DFT results

Cu2GaNdO7Sr2 (Ima2, no. 46) was studied in r²SCAN+U, where its closest Ga–O contact distance equals 1.83 Å, its closest Cu–O contact distance equals 1.95 Å, its closest Nd–O contact distance equals 2.45 Å and its closest Sr–O contact distance equals 2.47 Å.
ordered Ba0.5Sr0.5SeO3 (R-3, no. 148) was studied in r²SCAN, where its calculated minimum direct band gap equals 4.98 eV.
CaSnTe2 (P4/mmm, no. 123) was studied in r²SCAN+rVV10, where its elastic tensor component C11 equals 80.9 GPa, its elastic tensor component C12 equals 42.7 GPa, its elastic tensor component C13 equals 9.7 GPa, its elastic tensor component C33 equals 113 GPa, its elastic tensor component C44 equals 14.6 GPa and its elastic tensor component C66 equals 52.6 GPa.
ordered Mg0.5Zn0.5Rh (Fm-3m, no. 225) was studied in r²SCAN, where its plasma energy ħω_p equals 7.09 eV, its square root of the mean-square Fermi velocity equals 7.56 ×10⁵ m/s and its product of electrical resistivity ρ and carrier mean free path λ equals 7.50 ×10⁻¹⁶ Ω m².
NbTe4Zr (C2/m, no. 12) was studied in r²SCAN+rVV10, where its color coordinate L* equals 64, its a* coordinate in CIELAB color space equals 1, its color parameter b* equals 2 and its chroma C* equals 3.
Li2PaSe4Ti (P2/m, no. 10) was studied in HSE06, where its calculated minimum direct band gap equals 0.51 eV.
Within r²SCAN, Ca3Y3Si4 (Amm2) is found to have a number of electrons in occupied 4d states per Y atom of 2.2, an occupied Y 4d band center relative to the Fermi level of -1.61 eV, a number of electrons in occupied 3p states per Si atom of 3.5 and an occupied Si 3p band center relative to the Fermi level of -2.14 eV.
Co2IrNb (Cmcm, no. 63) was studied in r²SCAN, where its magnitude of CQ(Co) equals 24.5 MHz and its frequency of the uppermost Co NQR line equals 5.12 MHz.
PaOTeI (R3m) was studied in r²SCAN+rVV10, where its effective mass of electrons in the (001) plane equals 5.3 mₑ and its me* along c equals 1.5 mₑ.
Be13Dy (Fm-3c, no. 226) was studied in r²SCAN, where its unscreened intraband plasma energy equals 4.23 eV, its lowest plasmon excitation energy equals 17.68 eV, its solar absorptance of an opaque sample equals 46 %, its fraction of daylight transmitted by a 10-nm-thick film equals 28 % and its interband ε2 averaged over 800–2500 nm equals 19.
Cr4Ga6Se15 (Cm, no. 8) was studied in r²SCAN, where its valence band edge splitting ΔEv between spin channels equals 0.27 eV and its onset of opposite-spin states above the bottom of the conduction band equals 0.90 eV.
FeNi3 (C2/m, no. 12) was studied in r²SCAN, where its elastic tensor component C46 equals 26.4 GPa.
Within r²SCAN, SrCoSn3 (I4mm) (remark: metallic, and in good metals electrons carry most of the heat) is found to have a ratio of bulk to shear moduli (K/G) of 2.34, a compressional wave velocity of 3.92 km s⁻¹, a sound velocity vT (shear mode) of 2.05 km s⁻¹, a Debye-averaged speed of sound of 2.29 km s⁻¹, a T_Debye of 236 K and an amorphous limit of the lattice thermal conductivity of 0.53 W/mK.
Ga3Ge2PdSc3 (P-62m, no. 189) was studied in r²SCAN, where its reflection dip wavelength λ_dip equals 520 nm and its dip reflectivity R_dip equals 50 %.
Within r²SCAN, Nb6VPt (Pm-3) is found to have a magnetic moment of 0.21 μ_B/atom.
Al3CuMg2 (P63/mmc, no. 194) was studied in r²SCAN, where its color coordinate L* equals 90, its a* coordinate in CIELAB color space equals 0.00, its color parameter b* equals -1 and its chroma C* equals 1.